Simulation summary

| formula | space group | case | functional | remark | result |
|---|---|---|---|---|---|
| TiSn2Se6 | - | sheet | DFT (PBEsol) | - | work function φ 5.78 eV |
| Mg2CdZnO4 | Cm | - | WC | - | calculated E_g^dir 1.119 eV |
| NaKCl2 | Cmcm | - | r2SCAN meta-GGA | - | average electron effective mass 0.47 m_0 |
| CdCrSe2 | R3m | (11-20) surface, 4.2 Å film | DFT (PBEsol) | - | net magnetic moment μ 1.00 μB/atom |
| TiTaGe2Si2 | C2 | (100) surface, 4.3 Å film | DFT (PBEsol) | - | density of electronic states g(E) within roughly 0.2 eV on either side of the Fermi level 0.487 states/eV per atom |
| molybdenum | - | substitutional tungsten (W_Mo), 1 in every 32 substituted | PET-OMat-S (machine-learned potential) | - | substitution energy -0.02 eV |
| RbTl3Ga4Se4Te4 | C222 | - | MACE-MPA-0 (machine-learned potential) | - | E_f -0.56 eV atom⁻¹ |
| SnSi2 (1 0 1) | I4_1/amd | slab thickness 8.0 Å, H-passivated | DFT (PBE) | doubtful: it includes the strain energy of another functional's geometry | surface formation energy with respect to the bulk and H2 molecules 0.184 J/m^2 |
| MgPb | - | slab model of the (100) surface, ~11 Å thick, indexed on the ordered crystal's axes, outermost Mg replaced by In | DFT (PBEsol) | - | work function φ 3.99 eV |
| Fe4Ni (1 0 0) | C2/m | 17.2 Å thin film | EAM (force field) | - | E_surf 1.93 J/m^2 |
| In3GaSe4 | Cm | sheet, 2 layers | HSE06@PBE | doubtful | electron affinity χ 4.43 eV |
| NaLiCr2F8 | Immm | cobalt-on-chromium substitution (Co_Cr), 1 in every 6 substituted | DFT (PBEsol) | - | lattice parameter a 6.078 Å; unit-cell edge length b 6.550 Å; lattice parameter c 7.124 Å; ⟨d_NN⟩ (dopant site, 6-fold coordination) 1.995 Å; relative change in volume per atom -0.134 % |
| Lu4IrCuZn2 | R-3m | - | SevenNet-l3i5 (machine-learned potential) | - | atomic volume 20.2 Å³/atom |
| RuCuBC | Amm2 | - | rev-vdW-DF2 | doubtful: it includes the strain energy of another functional's geometry | E_f 0.43 eV atom⁻¹ |
| Hf4CN3 | Cmmm | Mo substituting for Hf (next to 2 C and 4 N), 1 in 16 | r2SCAN meta-GGA | - | lattice parameter a 6.417 Å; unit-cell edge length b 9.061 Å; lattice parameter c 3.204 Å; ⟨d_NN⟩ (dopant site, 6-fold coordination) 2.296 Å; relative change in volume per atom -0.725 % |
| AlInGa2Sb4 | Cm | - | revPBE | doubtful: so small a gap may close between the k-points | calculated energy gap 0.02 eV |